Formula  Symmetry  System  Theory  Remark  Result
hexagonal tantalum(III) nitride  P-6m2, #187  structure type WC, shear plane (0001), shear direction [1-100], constant hydrostatic stress 2 GPa (tensile), other σ_ij relaxed, τ and γ taken from the hydrostatic state  r2SCAN  -  effective elastic constant of the slowest sound wave at shear strain γ = 14% 53.6 GPa
Hf0.5Zr0.5O2:Y (Pca2₁, 6.25% cation-site substitution, 1.56% of O sites vacant for charge balance)  -  film orientation (111), +1% biaxial strain, Hf15Zr15Y2O63 simulation cell, one quasi-random structure  LDA  not checked against measurements  a-axis lattice constant 5.223 angstrom; lattice constant b 5.034 angstrom; c-axis lattice constant 5.063 angstrom
(Li, Ta)-codoped w-AlN with Li on 4.17% and Ta on 4.17% of cation sites  -  cell and ions relaxed to zero stress, single Al44Li2Ta2N48 SQS cell  HSE06  the same calculation in r2SCAN+rVV10 missed its lab check  piezoelectric coupling coefficient k_t^2 9.7 %
orthorhombic Ni4Ca4Ge3  Cmcm, #63  r2SCAN-optimized geometry with lattice parameters a < b < c  r2SCAN+SOC  -  G/A (ballistic) across (001) 0.297 ×10¹⁵ S/m²; G/A (ballistic) across (100) 0.506 ×10¹⁵ S/m²; G/A (ballistic) across (010) 0.0851 ×10¹⁵ S/m²; G/A (ballistic) across (110) 0.473 ×10¹⁵ S/m²; G/A (ballistic) across (101) 0.508 ×10¹⁵ S/m²; G/A (ballistic) across (011) 0.167 ×10¹⁵ S/m²